Simulation summary

formula, space group, system, functional, remark, result
monoclinic HfO2, -, "iridium at an interstitial site (Ir_{i}), net spin 0 μB at charge +1 and 1 μB at charge 0", DD-r²SCAN, one charge is never the lowest (negative U); the host also self-traps holes; such values missed their lab check, "vertical transition energy for radiative hole capture, initial charge state 0 3.39 eV; vertical valence-band-to-defect transition energy, initial charge +1 6.29 eV"
4H-SiC, -, "technetium on the silicon site (Tc_{Si}), on the quasi-cubic site of Si, net spin 2 μB at charge +1 and 1 μB at charge 0", DD-r²SCAN, such values missed their lab check, "vertical PL energy, conduction band electron captured by the defect at q = +1 1.40 eV; vertical optical transition energy for electron ionization at q = 0 1.91 eV; vertical transition energy for radiative hole capture, initial charge state 0 1.59 eV; vertical valence-band-to-defect transition energy, initial charge +1 2.10 eV"
wurtzite GaN, P63mc, "interstitial Ti, net spin 0 μB at charge +4 and 1 μB at charge +3", HISS, an unsure charge correction; such values missed their lab check, "vertical PL energy, conduction band electron captured by the defect at q = +4 2.49 eV; vertical optical transition energy for electron ionization at q = +3 4.06 eV; vertical valence-band-to-defect transition energy, initial charge +4 1.57 eV"
β-Si3N4, P63/m, "vacancy of N, on the N site with 3 Si neighbours at a mean 1.74 Å, net spin 0 μB at charge -1 and 1 μB at charge -2, in a metastable form at charge -2", DD-r²SCAN, such values missed their lab check, "vertical PL energy, conduction band electron captured by the defect at q = -1 0.50 eV; vertical optical transition energy for electron ionization at q = -2 2.28 eV; vertical transition energy for radiative hole capture, initial charge state -2 4.67 eV; vertical valence-band-to-defect transition energy, initial charge -1 6.45 eV"